DFT results

Q: What does r²SCAN+rVV10 give for Ta15.9Hf8.9Al7O68.2 glass (remark: a learned potential made the glass)?
A: The c_v (harmonic, 100 K) is 0.128 J/(g K), the c_v (harmonic, 150 K) is 0.192 J/(g K), the c_v (harmonic, 200 K) is 0.244 J/(g K), the c_v (harmonic, 250 K) is 0.284 J/(g K), the c_v (harmonic, 300 K) is 0.314 J/(g K) and the c_v (harmonic, 400 K) is 0.354 J/(g K).

Q: What does DFT-r2SCAN give for molybdenum-iron-nitrogen glass (76 at.% Mo, 15 at.% Fe and 9 at.% N) (remark: a learned potential made the glass; some cells are partly ordered)?
A: The c_v (harmonic, 100 K) is 0.175 J/(g K), the c_v (harmonic, 150 K) is 0.225 J/(g K), the c_v (harmonic, 200 K) is 0.251 J/(g K), the c_v (harmonic, 250 K) is 0.266 J/(g K), the c_v (harmonic, 300 K) is 0.275 J/(g K) and the c_v (harmonic, 400 K) is 0.285 J/(g K).

Task: estimate the DFT-r2SCAN result for amorphous Co81Hf10Ta9 (remark: a learned potential made the glass; some cells are partly ordered).
Answer: c_v (harmonic, 500 K) 0.297 J/(g K) and c_v (harmonic, 600 K) 0.299 J/(g K)

Q: What does DFT-r2SCAN give for glassy iron-gallium-boron (56 at.% Fe, 9 at.% Ga and 35 at.% B) (remark: a learned potential made the glass)?
A: The c_v (harmonic, 100 K) is 0.228 J/(g K), the c_v (harmonic, 150 K) is 0.333 J/(g K), the c_v (harmonic, 200 K) is 0.404 J/(g K), the c_v (harmonic, 250 K) is 0.454 J/(g K), the c_v (harmonic, 300 K) is 0.488 J/(g K) and the c_v (harmonic, 400 K) is 0.530 J/(g K).

Task: estimate the r²SCAN+rVV10 result for antimony-tellurium-selenium glass (36 at.% Sb, 39 at.% Te and 25 at.% Se) (remark: a learned potential made the glass).
Answer: c_v (harmonic, 100 K) 0.181 J/(g K), c_v (harmonic, 150 K) 0.200 J/(g K), c_v (harmonic, 200 K) 0.208 J/(g K), c_v (harmonic, 250 K) 0.212 J/(g K), c_v (harmonic, 300 K) 0.215 J/(g K) and c_v (harmonic, 400 K) 0.217 J/(g K)

Task: estimate the r²SCAN+rVV10 result for Si24.6B16.4O29.5N29.5 glass (remark: a learned potential made the glass).
Answer: c_v (harmonic, 500 K) 1.05 J/(g K) and c_v (harmonic, 600 K) 1.14 J/(g K)

Q: What does DFT-r2SCAN give for glassy iron-cobalt-tantalum-boron (54 at.% Fe, 18 at.% Co, 18 at.% Ta and 10 at.% B) (remark: a learned potential made the glass)?
A: The c_v (harmonic, 100 K) is 0.177 J/(g K), the c_v (harmonic, 150 K) is 0.236 J/(g K), the c_v (harmonic, 200 K) is 0.269 J/(g K), the c_v (harmonic, 250 K) is 0.288 J/(g K), the c_v (harmonic, 300 K) is 0.300 J/(g K) and the c_v (harmonic, 400 K) is 0.314 J/(g K).

Q: What does r²SCAN+rVV10 give for C:H glass (49 at.% H, mass density 2.168 g cm⁻³) (remark: a learned potential made the glass; the glass is under strong stress)?
A: The c_v (harmonic, 100 K) is 0.154 J/(g K), the c_v (harmonic, 150 K) is 0.322 J/(g K), the c_v (harmonic, 200 K) is 0.509 J/(g K), the c_v (harmonic, 250 K) is 0.711 J/(g K), the c_v (harmonic, 300 K) is 0.923 J/(g K) and the c_v (harmonic, 400 K) is 1.34 J/(g K).